compound, symmetry, case, theory, atomic volume [Å^3/atom]
Fe-Pt-Ni compound Fe₄PtNi, "Cmmm, #65", (001) plane strained biaxially by +1.6%, GGA-PBEsol, 11.9